First-principles data

hybrid DFT (HSE06) run on HfZr2N in No. 36 finished: density of states N(E) averaged over approximately EF ± 0.2 eV = 0.416 states/eV per atom
PET-MAD-S 1.6+D3(BJ) (machine-learned potential) run on W3S4Te2 in No. 8, Mo dopant on a W site (next to 5 S and 1 Te), on 1 of 9 sublattice sites finished: substitution energy = -0.2 eV
PET-MAD-S 1.6 (machine-learned potential) run on Ta3IrRh2 in No. 123 (remark: without LO-TO splitting) finished: maximum zone-center phonon frequency (no LO-TO splitting) = 179 cm-1
DFT (r2SCAN) run on Hf6GaBi2(10-10) in No. 189, t_film = 19.7 Å finished: work function = 3.8 eV
SevenNet-l3i5 (machine-learned potential) run on Co4InSn4Pb3 in No. 38 finished: E_form = 0.0 eV atom⁻¹
LAK run on LaRhAl11 in No. 2 finished: density of states N(E) averaged over approximately EF ± 0.4 eV = 0.365 states/eV per atom
DFT (PBEsol) run on Ba3Be3AsP2H3 in No. 146 finished: ε∞ (isotropic average) = 9.544, directionally averaged long-wavelength refractive index = 3.089
rVV10 run on InGa5Te4S2 in Cm finished: calculated width of the largest electronic gap close to EF = 0.538 eV, calculated highest occupied to lowest unoccupied eigenvalue gap = 0.538 eV
PET-OMat-S (machine-learned potential) run on Li2ScMnS4 in No. 10, neutral Li on the Mn site, 32-atom supercell, referenced to the pure elements finished: energy of formation = -0.9 eV
r2SCAN+SOC run on MgHfZn(1 0 0) in No. 129, t_film = 9.6 Å (remark: doubtful: it includes the strain energy of another functional's geometry) finished: surface energy γ = 1.5 J/m²
mBEEF run on RuPtAl4 in R-3m finished: density of states N(E) averaged over approximately EF ± 0.4 eV = 0.440 states/eV per atom
PET-MAD-S 1.6 (machine-learned potential) run on CdZnPb2As4 in No. 82 finished: C44 = 31.78 GPa, highest Γ-point phonon frequency of the simulation cell = 224.8 cm-1, νH = 0.306, polycrystalline P-wave velocity = 3.568 km/s, transverse acoustic velocity vT in polycrystalline form = 1.886 km/s, θD from the mean sound velocity = 206.2 K
hybrid DFT (HSE06) run on CsRbMgSn in No. 38, neutral missing Mg atom, supercell size: 32 atoms finished: mean radial shift ⟨Δr⟩ of the defect's first neighbours (negative if inward) = 0.078 Å, maximum host-atom displacement = 0.127 Å
PBEsol+D3(BJ) run on Na2Ga2GeS6 in No. 43, Pb dopant on a Ge site, on 1 of 4 sublattice sites (remark: doubtful: it includes the strain energy of another functional's geometry) finished: substitution energy = 1.4 eV
DFT (r2SCAN) run on Sr2MgCu3As4 in No. 115, Al dopant on an As site (site 2 of 3), on 1 of 16 sublattice sites finished: cell length a = 4.326 Å, length of lattice vector c = 10.50 Å, mean dopant-site bond length (CN = 4) = 2.519 Å, relative variation of the volume per atom = -0.022 %
DFT (PBEsol) run on Y4AlGa3O12 in P-1 finished: conduction-band effective mass = 0.49 mₑ